DFT results

r²SCAN gives LuAuAl (space group #189) (structure optimized with r2SCAN) a G/A (ballistic) across (0001) of 0.544 ×10¹⁵ S/m², a G/A (ballistic) across (10-10) of 0.360 ×10¹⁵ S/m², a G/A (ballistic) across (11-20) of 0.367 ×10¹⁵ S/m² and a G/A (ballistic) across (10-11) of 0.545 ×10¹⁵ S/m².
r2SCAN+rVV10//rev-vdW-DF2 gives CHOH on Ir(211) (remark: the same calculation in rev-vdW-DF2 missed its lab check) a ΔE<sub>form</sub> with CH<sub>4</sub>, H<sub>2</sub>O and H<sub>2</sub> gases as the energy reference of 0.47 eV.
PBE0-D3(BJ)/SMD//B3LYP-D4 gives the aqueous cleavage of the Zn-O bond of Zn(OH)(H2O)2-OGa(OH)2(H2O) (a cluster model of an oxide of In, Ga, Zn or Sn, such as IGZO or ITO) by HF2⁻ (3 further explicit waters, etchant at 1 mol/L, an alternative to the lowest path found, a path on which the metal first binds the new group) (remark: this method missed its lab check; the metal has fewer neighbors than in many solids, so may react far more easily than its film; the metal may hold too few waters; ωB97M-V's barriers on metals are below measured ones; forms with a further bridge, which can be much lower, were left out) a ΔG‡ at 25 °C (maximum rise in G from the reactants or any prior minimum) of 32.6 kJ/mol.
rev-vdW-DF2 gives a lone gold adatom on the bare (-111) facet of monoclinic-phase HfO<sub>2</sub> (unreacted with the surface) (remark: the same calculation in r2SCAN+rVV10 missed its lab check) a binding energy relative to the free atom (positive = bound) of 1.14 eV.
r2SCAN with HSE06 band edges gives cadmium at the zirconium position in polar orthorhombic zirconium dioxide (remark: a charge may not be stable) a zero-phonon energy for electron capture at a centre of charge -1 of 4.39 eV, a lattice reorganization energy λ (e⁻ capture, initial q = -1) of 0.57 eV, a mean phonon energy E<sub>ph</sub> for capture of an electron by the -1 charge state of 61 meV, a lower bound on the Huang–Rhys factor S for electron capture in charge state -1 of 9.3, a classical ΔE<sub>b</sub> for nonradiative electron capture at charge -1 of 6.43 eV and a PL band width W(300 K) for electron capture by the -1 state of 0.48 eV.
scalar-relativistic PBE0 gives an isolated neutral Ga–As atom pair (lowest-energy state found, classical scattering from the repulsive branch, as a function of c.m. collision energy) (remark: not checked against measurements) a σ<sub>MT</sub>(E = 100 eV) of 3.69 Å², a σ<sub>MT</sub>(E = 300 eV) of 2.34 Å², a σ<sub>MT</sub>(E = 1000 eV) of 1.32 Å² and a σ<sub>MT</sub>(E = 3000 eV) of 0.678 Å².
transition-state theory on optB88-vdW//r2SCAN+rVV10 predicts that the reaction C4H10O3P* → C4H9* + HO3P* at a full inhibitor layer of butylphosphonic acid (bound by BuPO3H2 → PC4H10O3* + ½ H2; 5.4 per nm²) on bare Cu(111) (1.48 nm² cell) (remark: r2SCAN+rVV10 missed its lab check on layers' densities and losses; a higher saddle may lie on the way; a surface atom is also pulled from its site; faster ways of decomposing weren't searched; other bonds change too; the product can fall back, so it assumes a further step that takes 1 s; the products may lie far above their lowest places; with estimated vibrations) has a lg(r<sub>net</sub> / s⁻¹) per site, competing pathways excluded, T = 150 °C of -28.9, a lg(r<sub>net</sub> / s⁻¹) per site, competing pathways excluded, T = 250 °C of -23.4, a lg(r<sub>net</sub> / s⁻¹) per site, competing pathways excluded, T = 350 °C of -19.6 and a lg(r<sub>net</sub> / s⁻¹) per site, competing pathways excluded, T = 450 °C of -16.9.
r2SCAN with HSE06 band edges predicts that erbium at the tantalum position in B-tantala (under the most favourable growth conditions for the dopant, Δμ_Er = -8.82 eV and Δμ_Ta = -8.07 eV relative to the elemental phases) (remark: the guest's 4f shell is frozen; not checked against measurements) has a defect formation energy at the valence band maximum (q = 0) of 4.75 eV, a defect formation energy at the valence band maximum (q = -2) of 6.77 eV and a defect formation energy at mid-gap of 2.03 eV.